LAK ΔSCF on r2SCAN geometries gives an O atom (neighbours In at 2.12 Å (which has 5 O), In at 2.13 Å (5 O), In at 2.18 Å (5 O)) in amorphous indium-zinc oxide (2:1 In:Zn) (undefected host, quenched structure no. 5) (remark: not checked against measurements; a learned potential made the glass) an O 1s binding energy relative to the average for oxygen in the defect-free film of 0.24 eV.

HSE06 ΔSCF on r2SCAN+rVV10 geometries gives an O atom (in C6H14O2Ti; bonded to C and Ti; one of 2 alike) of the adsorbed product of the step O-H* + O-Ti(OiPr)3* → (O)2Ti(OiPr)2* + iPrOH (earlier: Ti(OiPr)4 binds at O-H and loses OiPr as iPrOH) on amorphous InGaZnO4 with 6.9 OH per nm² (coverage 0.86 per nm²) (remark: not checked against measurements; one small patch, and a learned potential made the glass; the surface is metastable, as it has a lower form; the product may have lower forms) an O 1s CLS relative to the O bonded to C and Ti in gas-phase titanium(IV) isopropoxide, Ti(OiPr)4 of -0.49 eV.

HSE06 ΔSCF on r2SCAN geometries predicts that an O atom (of a hydroxyl; neighbours Ga at 1.93 Å (which has 5 O), Ga at 1.93 Å (4 O); H at 0.970 Å; 0.97 Å from the defect) at interstitial H (charge +1; as a hydroxyl; nearest metals Ga at 2.5 Å, Ga at 2.5 Å, Zn at 2.9 Å, In at 3.0 Å and In at 4.0 Å) in amorphous oxide with a metal composition of In:Ga:Zn = 1:2:1 (remark: a learned potential made the glass; includes a lasting rearrangement of the glass; without the cell's charged background, about 0.2 eV higher per unit of positive charge) has an O 1s binding energy relative to the average for oxygen in the defect-free film of 2.14 eV.

LAK ΔSCF on r2SCAN geometries gives an O atom (bonded to 3 Al at 1.76 to 2.01 Å; 3.5 Å from the defect's centre; 3.5 Å into the amorphous Al2O3 from the electrode's outer plane) at La on Al's site (2.4 Å into the amorphous Al2O3 from the electrode's outer plane) in a stack of amorphous Al2O3 between Mo(110) electrodes with 6.2 more O per nm² (remark: atoms' shifts narrowly missed their lab check; one small model of the interface; the stack has a lower, rebuilt form) an O 1s CLS vs. the same atom with the defect absent of -0.35 eV.

LAK ΔSCF on r2SCAN geometries predicts that an O atom (of a hydroxyl; neighbours Ga at 1.89 Å (which has 5 O); H at 0.963 Å; 0.96 Å from the defect) at interstitial H (charge -1; as a hydroxyl; nearest metals Ga at 2.4 Å, Zn at 2.7 Å, Ga at 2.8 Å, Ga at 3.0 Å and Ga at 3.0 Å) in amorphous gallium-zinc oxide (2:1 Ga:Zn) (remark: a learned potential made the glass; metals trap two of the electrons; without the cell's charged background, about 0.2 eV higher per unit of positive charge) has an O 1s binding energy relative to the average for oxygen in the defect-free film of 0.37 eV.

r2SCAN ΔSCF on HSE06 geometries gives an O atom (bonded to 2 Ge at 1.74 to 1.77 Å with an angle of 132°; 3.3 Å from the defect's centre; 0.6 Å into the amorphous GeO2 from the interface) at a Ge dangling bond (backed by three Ge) (charge 0; spin moment 1 μB; 0.9 Å into the Ge from the interface) in a stack of GeO2 film on the Ge(110) substrate (remark: atoms' shifts narrowly missed their lab check; one small model of the interface; the mean of any spin-split line) an O 1s CLS vs. the same atom with the defect absent of -0.05 eV.

r2SCAN ΔSCF on HSE06 geometries predicts that an O atom (bonded to 3 Al at 1.74 to 1.85 Å; 4.5 Å from the defect's centre; 5.3 Å into the amorphous Al2O3 from the interface) at an O vacancy (charge 0; 3.7 Å into the amorphous Al2O3 from the interface) in a stack of all-amorphous Al2O3-on-SiO2 stack (remark: atoms' shifts narrowly missed their lab check; one small model of the interface) has a ΔE_B(O 1s) referenced to the average line position inside the a-Al2O3 layer without the defect of -0.17 eV.

LAK ΔSCF on r2SCAN geometries predicts that an O atom (neighbours Ga at 1.87 Å (which has 5 O), Ga at 1.88 Å (5 O), In at 2.07 Å (6 O); 3.24 Å from the defect) at an O vacancy holding one H (charge +1; as H on metal; the missing O was bonded to 2 In and 1 Ga; nearest metals Ga at 1.9 Å, In at 2.7 Å, Ga at 3.0 Å, Ga at 3.2 Å and In at 3.2 Å) in amorphous indium-gallium oxide (1:2 In:Ga) (remark: not checked against measurements; a learned potential made the glass; without the cell's charged background, about 0.2 eV higher per unit of positive charge) has an O 1s binding energy relative to the average for oxygen in the defect-free film of -1.05 eV.

HSE06 ΔSCF on r2SCAN+rVV10 geometries gives an O atom (in C5H2F6O2; bonded to H and C; donating an H bond to O) of reacted hexafluoroacetylacetone (enol) (inserted into a surface Si-Si bond) on F–Si(100)(2×1) with one Si–F bond per dimer atom (surface coverage 0.85 nm⁻²) (remark: not checked against measurements; other products may be lower) a core-level O 1s binding-energy shift relative to O bonded to H and C in gaseous Hhfac of -1.16 eV.

r2SCAN ΔSCF predicts that an O atom (neighbours Zn at 2.01 Å (which has 4 O), In at 2.15 Å (6 O), In at 2.16 Å (6 O), In at 2.18 Å (5 O); 2.27 Å from the defect) at an O vacancy holding one H (charge +1; as H on metal; the missing O was bonded to 3 In and 1 Zn; nearest metals In at 2.0 Å, Zn at 2.0 Å, In at 2.3 Å, In at 2.4 Å and Ga at 3.2 Å) in amorphous oxide with a metal composition of In:Ga:Zn = 2:1:1 (remark: not checked against measurements; a learned potential made the glass; without the cell's charged background, about 0.2 eV higher per unit of positive charge) has an O 1s binding energy relative to the average for oxygen in the defect-free film of -0.28 eV.

HSE06 ΔSCF predicts that an O atom (bonded to 2 Al at 1.85 to 1.94 Å, 1 Hf at 2.32 Å and 1 Zr at 2.34 Å; 2.4 Å from the defect's centre; 0.3 Å into the amorphous Al2O3 from the interface) at an O vacancy (charge -1; spin moment 1 μB; at the interface) in a stack of orthorhombic Hf0.5Zr0.5O2(100) on amorphous Al2O3 (remark: atoms' shifts narrowly missed their lab check; one small model of the interface; the alloy is an ordered stand-in; the mean of any spin-split line; includes this model's interface dipole) has a ΔBE O 1s vs. the mean reference line in pristine orthorhombic Hf0.5Zr0.5O2 of 0.02 eV.

HSE06 ΔSCF on r2SCAN geometries gives the (V(O)–F(O)) defect complex in zircon (ZrSiO4) (charge -1, atom: O with 1 Si at 1.60 Å and 2 Zr at 2.04 to 2.70 Å, 4.2 Å from the defect) (remark: such values missed their lab check) an O 1s core-electron binding energy shift (ΔCEBE) relative to the pristine lattice of -0.93 eV.

PBEsol ΔSCF on HSE06 geometries predicts that an O atom (bonded to 2 Si at 1.64 to 1.67 Å with an angle of 141°; 2.6 Å from the defect's centre; 0.4 Å into the Si from the interface) at a Si vacancy (charge -1; spin moment 1 μB; 2.9 Å into the Si from the interface) in a stack of SiO2 film on the Si(110) substrate (remark: atoms' shifts narrowly missed their lab check; one small model of the interface; the mean of any spin-split line) has an O 1s CLS vs. the same atom with the defect absent of -0.23 eV.

r2SCAN ΔSCF gives an O atom (of a hydroxyl; neighbours Zn at 2.01 Å (which has 4 O), Zn at 2.11 Å (4 O), In at 2.21 Å (6 O); H at 0.975 Å; 0.98 Å from the defect) at interstitial H (charge -1; as a hydroxyl; nearest metals In at 2.4 Å, Zn at 2.5 Å, Zn at 2.5 Å, In at 2.6 Å and Zn at 3.4 Å) in amorphous indium-zinc oxide (1:2 In:Zn) (remark: a learned potential made the glass; it may ionize in a larger cell; metals trap two of the electrons, and in HSE06 such forms are almost never as stable as charge +1; without the cell's charged background, about 0.2 eV higher per unit of positive charge) an O 1s binding energy relative to the average for oxygen in the defect-free film of 1.72 eV.

HSE06 ΔSCF on r2SCAN geometries gives an O atom (neighbours In at 2.08 Å (which has 5 O), In at 2.13 Å (6 O), In at 2.27 Å (6 O), In at 2.47 Å (7 O)) in amorphous indium-gallium oxide (2:1 In:Ga) (undefected host, quenched structure no. 8) (remark: not checked against measurements; a learned potential made the glass) an O 1s binding energy relative to the average for oxygen in the defect-free film of -0.12 eV.

r2SCAN ΔSCF gives Si on Y's site next to interstitial H in cubic Y2O3 (space group Ia-3) (charge 0, on the Y site with 6 O at 2.28 Å, atom: O with 3 Y at 2.12 to 2.20 Å, 2.5 Å from the defect) (remark: such values missed their lab check) an O 1s core-electron binding energy shift (ΔCEBE) relative to the pristine lattice of -0.67 eV, an initial-state contribution to the O 1s core-level shift relative to the perfect crystal of -0.66 eV and a final-state relaxation contribution to the O 1s BE shift from the perfect-lattice value of -0.01 eV.

PBEsol ΔSCF on HSE06 geometries predicts that an O atom (bonded to 1 Zr at 1.93 Å and 1 Hf at 1.94 Å with an angle of 126°; 2.5 Å from the defect's centre; 0.5 Å into the orthorhombic Hf0.5Zr0.5O2 from the interface) at an O vacancy (charge 0; 3.0 Å into the orthorhombic Hf0.5Zr0.5O2 from the interface) in a stack of (100)-oriented orthorhombic Hf0.5Zr0.5O2 on amorphous SiO2 (remark: atoms' shifts narrowly missed their lab check; one small model of the interface; the alloy is an ordered stand-in) has an O 1s CLS vs. the same atom with the defect absent of -0.05 eV, a contribution of initial-state effects to the oxygen 1s XPS shift compared with the same atom without the defect of 0.07 eV and a final-state component of the O 1s CLS vs. the same atom in the defect-free cell of -0.12 eV.

PBEsol ΔSCF on r2SCAN+rVV10 geometries gives an O atom (in C10H14CuO4; bonded to C and Cu; one of 2 alike) of the adsorbed product of the step Cu(acac)2 → Cu(acac)* + acac* on adsorbate-free Cu (111) facet (surface coverage 1.14 nm⁻²) (remark: not checked against measurements; the product may have lower forms) an E_B(O 1s) + Φ(adsorbate-free surface) − E_B(O 1s of O bonded to 2 H in gas-phase H2O) of -4.00 eV.

r2SCAN ΔSCF gives an O atom (neighbours Ga at 1.95 Å (which has 4 O), Ga at 2.02 Å (5 O), Zn at 2.03 Å (4 O), Ga at 2.09 Å (5 O); 2.08 Å from the defect) at an O vacancy holding one H (charge -1; as H on metal; the missing O was bonded to 1 In, 1 Ga and 2 Zn; nearest metals Zn at 1.9 Å, Zn at 2.0 Å, Ga at 2.2 Å, In at 2.2 Å and Ga at 3.4 Å) in amorphous oxide with a metal composition of In:Ga:Zn = 1:4:1 (remark: not checked against measurements; a learned potential made the glass; metals trap two of the electrons, and in HSE06 such forms are almost never as stable as charge +1; includes a lasting rearrangement of the glass; without the cell's charged background, about 0.2 eV higher per unit of positive charge) an O 1s binding energy relative to the average for oxygen in the defect-free film of 0.92 eV.

r2SCAN ΔSCF on r2SCAN+rVV10 geometries predicts that an O atom (in C5H5MgO3; bonded to C and O; accepting an H bond from O; one of 2 alike) of the adsorbed product of the step O-Mg(C5H5)* + O3 → O-Mg(C5H5O3)* (earlier: MgCp2 binds at O-H and loses Cp as CpH) on (101) surface of α-cristobalite SiO2 with a single-silanol density of 4.9 nm⁻² (surface coverage 0.61 nm⁻²) (remark: not checked against measurements; the product may have lower forms; less sure, as electrons probably drifted into a level that the hole pulls down) has a chemical shift ΔE_b of the oxygen 1s binding energy relative to oxygen bonded to oxygen in O3 vapour of -3.55 eV and a final-state relaxation contribution to the O 1s chemical shift referenced to O bonded to O in the free O3 molecule of -2.10 eV.

PBEsol ΔSCF on HSE06+D3(BJ) geometries gives an O atom (bonded to 2 Hf at 1.95 to 1.99 Å with an angle of 108°; 4.0 Å from the defect's centre; 0.8 Å into the amorphous HfO2 from the interface) at a Se vacancy with added 2 H (charge -1; spin moment 1 μB; 2.0 Å into the monolayer WSe2 from the interface) in a stack of amorphous HfO2 on single-layer WSe2 (remark: atoms' shifts narrowly missed their lab check; one small model of the interface; the mean of any spin-split line) a ΔE_B(O 1s) referenced to the average line position inside the a-HfO2 layer without the defect of -0.62 eV.

HSE06 ΔSCF predicts that an O atom (bonded to 2 Hf at 1.95 to 2.06 Å with an angle of 107°; 2.0 Å from the defect's centre; 3.1 Å into the amorphous HfO2 from the SiO2/HfO2 interface nearest the channel's upper face) at an O vacancy (charge +2; 4.5 Å into the amorphous HfO2 from the SiO2/HfO2 interface nearest the channel's upper face) in a stack of HfO2/SiO2 (IL)/Si(001) (remark: atoms' shifts narrowly missed their lab check; one small model of the interface; includes a wider rearrangement of the stack; a final state kept from drawing electrons into an empty level) has an O 1s CLS vs. the same atom with the defect absent of -0.66 eV.

LAK ΔSCF on r2SCAN geometries gives an O atom (neighbours Zn at 1.87 Å (which has 4 O), In at 2.08 Å (5 O), In at 2.12 Å (5 O); 2.62 Å from the defect) at an O vacancy holding one H (charge -1; as H on metal; the missing O was bonded to 3 In and 1 Zn; nearest metals In at 2.0 Å, In at 2.0 Å, Zn at 2.3 Å, In at 2.5 Å and In at 3.7 Å) in amorphous oxide with a metal composition of In:Ga:Zn = 5:1:3 (remark: not checked against measurements; a learned potential made the glass; it may ionize in a larger cell; metals trap two of the electrons, and in HSE06 such forms are almost never as stable as charge +1; without the cell's charged background, about 0.2 eV higher per unit of positive charge) an O 1s binding energy relative to the average for oxygen in the defect-free film of -0.66 eV.

LAK ΔSCF on r2SCAN geometries predicts that an O atom (neighbours In at 2.07 Å (which has 6 O), In at 2.16 Å (6 O), In at 2.18 Å (6 O); 2.43 Å from the defect) at an O vacancy holding one H (charge -1; as H on metal; the missing O was bonded to 2 In and 1 Ga; nearest metals Ga at 1.7 Å, In at 1.8 Å, In at 2.2 Å, Ga at 3.1 Å and Ga at 3.4 Å) in amorphous In-Ga-Zn oxide (In:Ga:Zn = 3:2:1) (remark: not checked against measurements; a learned potential made the glass; it may ionize in a larger cell; metals trap two of the electrons, and in HSE06 such forms are almost never as stable as charge +1; without the cell's charged background, about 0.2 eV higher per unit of positive charge) has an O 1s binding energy relative to the average for oxygen in the defect-free film of -0.92 eV.

HSE06 ΔSCF on r2SCAN geometries gives the O atom (of those within 4 Å) whose 1s level changes most at interstitial H (charge -1) in amorphous indium-zinc oxide (5:1 In:Zn) (remark: not checked against measurements; a learned potential made the glass; without the cell's charged background, about 0.2 eV higher per unit of positive charge; some sites aren't minima in HSE06; some sites include a lasting rearrangement of the glass; most sites probably have a lower form) an avg. ΔBE(O 1s) (30 sites, vs. mean O BE of the defect-free film) of -0.30 eV, an O 1s core-level binding energy shift relative to the O average in the defect-free film (minimum over 30 sites) of -1.03 eV, a ΔBE(O 1s) relative to the O mean in the defect-free film (max of 30 sites) of 0.42 eV, an average O 1s chemical shift for oxygen bonded to 3 In (11 sites, relative to the mean oxygen binding energy in the defect-free film) of -0.53 eV, an average O 1s binding energy of the 9 sites bonded to 3 In and 1 Zn minus the average for O in the defect-free film of -0.13 eV and an average O 1s chemical shift for oxygen bonded to 4 In (7 sites, relative to the mean oxygen binding energy in the defect-free film) of -0.13 eV.

HSE06 ΔSCF on r2SCAN geometries gives Pt(i) in alpha-Al2O3 (charge +4, atom: O with 4 Al at 1.92 to 2.15 Å and 1 Pt at 1.98 Å, 2.0 Å from the defect) (remark: such values missed their lab check; metastable, as the same atoms form a lower defect) an O 1s core-electron binding energy shift (ΔCEBE) relative to the pristine lattice of 2.85 eV.

PBEsol ΔSCF on r2SCAN geometries predicts that the (H(i)–La(Zr)) defect complex in monoclinic ZrO2 (charge -2, atom: O with 2 Zr at 1.99 to 2.12 Å, 1 La at 2.29 Å and 1 O at 2.44 Å, 2.3 Å from the defect) (remark: such values missed their lab check) has a ΔE_B(O 1s) relative to the same site in the perfect lattice of -0.79 eV and an O 1s XPS chemical shift vs. the mean of all oxygen sites in the defect-free crystal of -1.01 eV.

HSE06 ΔSCF on r2SCAN+rVV10 geometries gives an O atom (in OH; bonded to H, and to Hf of the surface; accepting an H bond from O) of reacted H2O (split into OH (on Hf) and H (on O)) on bare amorphous HfO2 substrate (surface coverage 0.84 nm⁻²) (remark: not checked against measurements; one small patch, and a learned potential made the glass; other products may be lower) an O 1s BE shift from O with 2 bonded H neighbors in H2O vapor of -3.17 eV.

PBEsol ΔSCF on HSE06 geometries gives an O atom (bonded to 2 Si at 1.58 to 1.74 Å with an angle of 141°; 2.7 Å from the defect's centre; 2.5 Å into the amorphous SiO2 from the Si0.75Ge0.25/SiO2 interface at the channel's upper face) at a Si dangling bond (backed by one Ge, one O and one Si) with added O (charge -1; 0.3 Å into the amorphous SiO2 from the Si0.75Ge0.25/SiO2 interface at the channel's upper face) in a stack of HfO2/SiO2 dielectric stack on the (001) surface of Si0.75Ge0.25 constrained in plane to the Si lattice constant (remark: atoms' shifts narrowly missed their lab check; one small model of the interface; the alloy is an ordered stand-in) an O 1s core-level shift relative to the mean binding energy inside the defect-free amorphous SiO2 on the channel's upper face of -1.70 eV, an initial-state effect on the O 1s core-level shift relative to the mean O 1s line of pristine amorphous SiO2 on the channel's upper face of -1.48 eV and a final-state contribution to the O 1s core-level shift, referenced to the mean line in the defect-free amorphous SiO2 on the channel's upper face of -0.22 eV.

PBEsol ΔSCF on r2SCAN geometries predicts that an O atom (bonded to 2 Hf at 2.03 to 2.17 Å and 1 Ti at 2.15 Å; bonded to the added Ti; 4.3 Å into the amorphous HfO2 from the electrode's outer plane) at Ti on Hf's site (2.1 Å into the amorphous HfO2 from the electrode's outer plane) in a stack of HfO2 (amorphous) contacted on both sides by TiN(001) (remark: atoms' shifts narrowly missed their lab check; one small model of the interface; the stack has a lower, rebuilt form) has an O 1s CLS vs. the same atom with the defect absent of -0.48 eV, a contribution of initial-state effects to the oxygen 1s XPS shift compared with the same atom without the defect of -0.33 eV and a final-state component of the O 1s CLS vs. the same atom in the defect-free cell of -0.15 eV.

r2SCAN ΔSCF predicts that a substitutional vanadium impurity at the La site in A-type La2O3 (charge +2, atom: O with 1 V at 1.72 Å and 3 La at 2.68 to 2.95 Å, 1.7 Å from the defect) (remark: such values missed their lab check) has a ΔE_B(O 1s) relative to the same site in the perfect lattice of 1.72 eV, an O 1s XPS chemical shift vs. the mean of all oxygen sites in the defect-free crystal of 1.86 eV, an O 1s BE shift due to initial-state effects, relative to the same lattice site in the pristine bulk of 1.91 eV and a final-state relaxation contribution to the O 1s BE shift from the perfect-lattice value at the same site of -0.19 eV.

HSE06 ΔSCF on r2SCAN geometries gives the (H(i)–Ta(Hf)) defect complex in ZrHfO4 (space group Pc) (polar orthorhombic phase, Hf and Zr in alternate (001) planes, charge 0, atom: O with 1 Ta at 2.06 Å, 1 Hf at 2.08 Å and 1 Zr at 2.14 Å, 2.1 Å from the defect) (remark: such values missed their lab check) a ΔE_B(O 1s) relative to the same site in the perfect lattice of 0.42 eV and an O 1s XPS chemical shift vs. the mean of all oxygen sites in the defect-free crystal of 0.18 eV.